[TASK on r2SCAN geometries] ZnO (hexagonal, P63mc) with 6.25% Mo occupancy on the Zn site (2.6×10²¹ cm⁻³), periodic array of neutral dopants, at the undoped r2SCAN lattice, no spin-orbit coupling (remark: not checked against measurements; dopant states pin the Fermi level, so the carrier count is an estimate): mean energy of the second-lowest majority-spin Mo d level in the conduction band (above the valence band edge) = 4.15 eV, bottom of the second-lowest majority-spin Mo d level in the conduction band (above the valence band edge) = 3.53 eV, top of the second-lowest majority-spin Mo d level in the conduction band (above the valence band edge) = 4.41 eV, filling of the second-lowest majority-spin Mo d level in the conduction band = 1 %, share on Mo of the second-lowest majority-spin Mo d level in the conduction band = 54 %